Computed values

r2SCAN+SOC predicts that La2InGe(010) [#38] (film thickness 13.9 Å) (remark: doubtful: it includes the strain energy of another functional's geometry) has a surface energy of 1.09 J/m2.
r2SCAN meta-GGA predicts that BaCuS2 [#123] has a volume of 24.2 Å³/atom.
rMS-RPBEl predicts that a Pt-for-Mo substitution (PtMo) (12-fold site) in Mo3B2 [#127] (site fraction 1/18) (remark: doubtful: it includes the strain energy of another functional's geometry) has a substitution energy of -0.09 eV.
r2SCAN meta-GGA predicts that IrBiP(001) [#14] (film thickness 8.8 Å) has a surface energy of 1.16 J/m2.
r2SCAN+SOC gives the (001) surface of Pd8GaGe2 [Immm] (5.8 Å film) (remark: doubtful: it includes the strain energy of another functional's geometry) a surface energy of 1.40 J/m2.
DFT-LDA gives B2 ruthenium aluminide [#221] a density of states within about 0.4 eV of the Fermi level of 0.754 states/eV per atom.
HISS predicts that HfAu [#51] (remark: doubtful: it relaxed to a cell whose proportions differ from the given one's by over 8%) has a calculated band gap of 0.00 eV.
r2SCAN meta-GGA gives ordered In0.8Ga0.2As0.6Sb0.4 [#8] a lattice constant a of 14.55 Å, a lattice constant b of 4.383 Å, a lattice constant c of 10.72 Å, a density of 5.564 g/cm³, a mean distance to the nearest neighbour of 2.621 Å and a β of the conventional cell of 119.5 °.
RS-DDH predicts that a Cu-for-Zn substitution (CuZn) (site 3 of 5) in ordered BeZnS1.6Te0.4 [#8] (site fraction 1/10) has a calculated gap between filled and empty levels of 0.000 eV.
PET-MAD-S 1.6 (machine-learned potential) gives PdAgZn2(110) [#123] (film thickness 4.0 Å) a surface energy of 1.14 J/m2.
DD-PBE0 predicts that ordered In0.75Ga0.125Al0.125N [#6] has a calculated widest gap near the Fermi level of 0.993 eV and a calculated gap between filled and empty levels of 0.993 eV.
optPBE-vdW gives W3GaAl3Ge2 [#5] (remark: doubtful: it includes the strain energy of another functional's geometry) a formation energy of -0.03 eV/atom.
HSE06 hybrid DFT predicts that a neutral Zn vacancy (5-fold site) in Ca3Cu3Zn8 [C2/m] (28-atom cell, from the pure elements) (remark: doubtful: it includes the strain energy of another functional's geometry) has a formation energy of 0.94 eV.
r2SCAN+D3(BJ) predicts that InGaSTe [R3m] has a hole mass (harmonic mean over directions) of 0.315 m_e.
DFT-LDA predicts that Mn2GeSe4(101) [#121] (film thickness 10.1 Å) (remark: not the ground state; doubtful: it includes the strain energy of another functional's geometry) has a surface energy of 0.47 J/m2.
MACE-MPA-0 (machine-learned potential) predicts that CrZn4 [#87] has an elastic constant C44 of 42.87 GPa, a Poisson's ratio (Hill average) of 0.346, a longitudinal speed of sound in a polycrystal of 3.968 km/s, a transverse speed of sound in a polycrystal of 1.924 km/s and an elastic Debye temperature of 262.3 K.